r²SCAN+rVV10 gives the etch step HBr(g) → Br (on 1 Al and 2 Ni) + H (on 1 Al and 1 Ni) (HBr breaking its H-Br bond) on pristine NiAl(110) surface (0.92 nm² cell) a ZPVE correction to the activation barrier from the adsorbed state of -0.04 eV, a ZPE correction to the transition-state energy (vs. separated reactants) of -0.05 eV, a zero-point vibrational energy correction to the adsorption energy before reaction of -0.01 eV and a change in zero-point energy from the separated reactants to the product of 0.02 eV. LAK on r²SCAN geometries predicts that an O atom (bonded to 2 In and 2 Zn; to 3 In and 1 Zn without the defect; 3.67 Å from the defect) at interstitial H (charge +1; as a hydroxyl; nearest metals Zn at 2.4 Å, In at 2.5 Å, Ga at 2.6 Å, Ga at 2.9 Å and In at 2.9 Å) in non-crystalline In–Ga–Zn oxide with [In]:[Ga]:[Zn] = 3:1:2 (remark: such values missed their lab check; a learned potential made the glass; includes a lasting rearrangement of the glass) has a ¹⁷O QCC (C_Q) of -2.34 MHz.